First-principles data

[MS-PBEl] InGaS3 (P61), Ir substituting for In, 1 in 6 (remark: doubtful: it includes the strain energy of another functional's geometry): substitution energy E_sub = 2.40 eV
[PBEsol] MgPtNiAl (F-43m), neutral Pt vacancy, 32-atom cell: density of states within about 0.4 eV of the Fermi energy = 0.442 states/eV per atom
[HSE06] Sr2Au3Ag (Cm), (010) surface, 4.7 Å film (remark: doubtful: it includes the strain energy of another functional's geometry): surface energy σ = 0.76 J/m^2
[HSE06] AuBi, (10-10) film, about 12 Å thick: density of states within about 0.2 eV of the Fermi energy = 0.334 states/eV per atom